Calculated properties

hybrid DFT (HSE06) run on cubic TiIr2Al intermetallic (Fm-3m) finished: energy of formation = -1.08 eV per atom
DFT-PBEsol run on W2RuPt (P4/mmm) finished: elastic Debye temperature = 423.4 K
HISS run on K3LuBrCl5 (P1) finished: computed band gap = 6.77 eV
PET-OMat-S (machine-learned potential) run on orthorhombic Ga3N2As (Imm2) finished: volume = 15.0 Å³ per atom
DFT (r2SCAN) run on trigonal BaSrSeSO8 (P3m1), under biaxial strain of +0.5% in the (10-10) plane (remark: without LO-TO splitting) finished: top optical phonon = 1159 cm⁻¹
DFT-PBEsol run on orthorhombic calcium cadmium arsenide (Ca2CdAs2) (Cmc21) (remark: doubtful) finished: mean electronic relative permittivity = 11.06, long-wavelength refractive index (mean over directions) = 3.326
AM05 run on rhombohedral CdAt2 (R-3m), at a pressure of 1.5 GPa finished: computed smallest direct gap = 1.383 eV
DFT (LDA) run on trigonal strontium magnesium zinc germanide (SrMgZn2Ge2) (P-3m1), under biaxial strain of -1.6% in the (0001) plane finished: density of states within about 0.2 eV of the Fermi level = 0.172 states/eV per atom
DFT-PBEsol run on rhombohedral calcium magnesium platinum oxide (CaMgPt2O6) (R3) (remark: without LO-TO splitting) finished: top optical phonon = 611 cm⁻¹
DFT (LDA) run on tetragonal In4NP2Sb (P-4m2) finished: lowest optical phonon at the zone centre (negative if imaginary) = 35.37 cm⁻¹
rev-vdW-DF2 run on orthorhombic Y4AsBiSb2 (Cmmm) (remark: doubtful: it includes the strain energy of another functional's geometry) finished: energy of formation = -1.22 eV per atom
DFT (r2SCAN) run on tetragonal Pt5Rh intermetallic (P4/mmm) finished: resistivity at 300 K = 13.8 μΩ cm
PET-OMat-S (machine-learned potential) run on EuZn2GaSi (I4mm) finished: energy of formation = -0.42 eV per atom
hybrid DFT (HSE06) run on trigonal sodium scandium selenide (NaScSe2) (P-3m1) finished: computed smallest direct gap = 2.999 eV
DFT (r2SCAN) run on trigonal Ga2Al2N3As (P3m1) finished: volume = 13.2 Å³ per atom
DFT-PBEsol run on tetragonal Rb2K2Na4SeS3 (I4mm) finished: energy of formation = -1.09 eV per atom
PET-MAD-S 1.6 (machine-learned potential) run on cubic CaYIr4 intermetallic (F-43m) finished: energy of formation = -0.73 eV per atom
HSE12 run on tetragonal Zr2AuAg intermetallic (I4/mmm) finished: volume = 19.6 Å³ per atom
rVV10 run on PtPd5 (P-6m2) finished: density of states within about 0.2 eV of the Fermi level = 2.467 states/eV per atom
Stillinger-Weber (force field) run on rhombohedral Zn5SSe3Te (R3m) (remark: without LO-TO splitting) finished: top optical phonon = 425 cm⁻¹
MACE-MPA-0 (machine-learned potential) run on GdPdZn2Al (Imm2) finished: lowest optical phonon at the zone centre (negative if imaginary) = 65.80 cm⁻¹
DFT-PBEsol run on monoclinic Zn2Ge2P3As (C2) (remark: without LO-TO splitting) finished: top optical phonon = 377 cm⁻¹
HSEsol run on Au2Ge2BiSb (Pm), -0.5% uniaxial strain along [001] (remark: doubtful: it relaxed to a cell whose proportions differ from the given one's by over 8%) finished: density of states within about 0.2 eV of the Fermi level = 0.382 states/eV per atom, energy relative to the unstrained cell = 0.215 meV/atom, uniaxial stress, positive in tension = -0.378 GPa
hybrid DFT (HSE06) run on Mg2Zn3S3Te2 (R3m) finished: computed smallest direct gap = 1.244 eV, hole mass (harmonic mean over directions) = 0.338 m_e